Calculated properties

At the PBEsol level, cubic LiCa4Al3N6 [#229] shows a lowest zone-centre optic mode frequency (negative when imaginary) of -135.6 1/cm.
At the PBEsol level, orthorhombic TiMoGe2Si2 [#38] (uniaxial [001] strain of +1%) shows a lowest zone-centre optic mode frequency (negative when imaginary) of 135.1 1/cm.
At the r2SCAN level, monoclinic ordered Sn0.25Ge0.75O2 [#10] shows a lowest zone-centre optic mode frequency (negative when imaginary) of 138.8 1/cm, an average κ_L at 300 K of 30.23 W/m·K and a lattice thermal conductivity (κ_xx + κ_yy + κ_zz)/3 at 300 K with one isotope per element of 31.51 W/m·K.
At the r2SCAN level, VW2 [I4/mmm] (+4.5% shear strain between [001] and [110]) shows a lowest zone-centre optic mode frequency (negative when imaginary) of 163.0 1/cm.
According to r2SCAN, purple plague (AuAl2) [#225] ((001)-plane biaxial strain: +2.4%, cell clamped out of plane) has a lowest zone-centre optic mode frequency (negative when imaginary) of 205.8 1/cm.
At the PBEsol level, La4Au2Zn3Ag3 [Fmm2] shows a lowest zone-centre optic mode frequency (negative when imaginary) of -30.36 1/cm.
According to LDA, WC-type molybdenum mononitride [#187] has a lowest zone-centre optic mode frequency (negative when imaginary) of 519.1 1/cm.
At the rVV10 level, orthorhombic HOF [#19] (P = 4 GPa) shows a lowest zone-centre optic mode frequency (negative when imaginary) of 103.7 1/cm.
At the r2SCAN level, trigonal Sr3SSe2 [#164] (P = 2 GPa) shows a lowest zone-centre optic mode frequency (negative when imaginary) of 85.79 1/cm, an average ε_∞ of 4.638, a static refractive index n(0) averaged over directions of 2.154 and a birefringence n_∥ − n_⊥ relative to the optic axis of -0.002.
At the PBEsol level, SrYAl2 [Amm2] shows a lowest zone-centre optic mode frequency (negative when imaginary) of 105.4 1/cm.
According to PET-OMAD-S (machine-learned potential), tetragonal ditantalum silicide [#140] ((110)-plane biaxial strain: -1.2%) has a lowest zone-centre optic mode frequency (negative when imaginary) of 99.12 1/cm.
According to r2SCAN, tetragonal KAlSiO4 [#82] has a lowest zone-centre optic mode frequency (negative when imaginary) of 76.19 1/cm.
At the PBEsol level, TiNbCN [P-3m1] shows a lowest zone-centre optic mode frequency (negative when imaginary) of 115.8 1/cm, a phonon-induced electrical resistivity parallel to the basal plane at 300 K of 46.74 μΩ-cm, a phonon contribution to the c-axis resistivity at 300 K of 61.64 μΩ-cm, a total EPC strength λ of 0.377 and a conduction-electron mean free path at 300 K of 4.998 nm.
At the PBEsol level, tetragonal OsGaAl [#107] shows a lowest zone-centre optic mode frequency (negative when imaginary) of 177.1 1/cm, an average κ_L at 300 K of 17.39 W/m·K, a κ_L perpendicular to c at 300 K of 18.21 W/m·K, a lattice thermal conductivity κ_L along c at 300 K of 15.76 W/m·K and a lattice thermal conductivity (κ_xx + κ_yy + κ_zz)/3 at 300 K with one isotope per element of 17.89 W/m·K.
At the PET-OMat-S (machine-learned potential) level, orthorhombic WCu2Ni [#47] shows a lowest zone-centre optic mode frequency (negative when imaginary) of 77.33 1/cm.
At the LDA level, orthorhombic H2HgNCl [#51] shows a lowest zone-centre optic mode frequency (negative when imaginary) of 44.90 1/cm.